Computed values

LiMgAlSi3As6 in P21, start: r²SCAN | GW (G0W0@r²SCAN) | theoretical energy gap 2.0 eV
hexagonal hafnium tin nitride (Hf₅Sn₂N₄) in P6̄m2 | r²SCAN | formation energy -1.4 eV/atom
Mg2Sc2O5 in Cmcm | r²SCAN | magnetic moment per atom 0.0 μB/atom
tetragonal barium beryllium nitride (BaBe₂N₂) in I4/mcm | r²SCAN | formation energy -1.1 eV/atom